DFT results

- monoclinic hafnium dioxide (P2<sub>1</sub>/c), Si substituting for Hf paired with Mg substituting for Hf: HSE06 defect magnetic moment μ in the q = -2 state 0 μ_B